At the DFT-HSE06 level, V_O with added S near the a-HfO2/a-In2O3 interface (depth in a-In2O3 = 6.5 Å, relative to interface 1) (remark: one site in one model; a metastable level; the glass itself may hold the carrier; this method missed its lab check) shows a thermodynamic charge-state transition energy (+1/0) measured from the valence band top of amorphous In2O3 of 0.84 eV.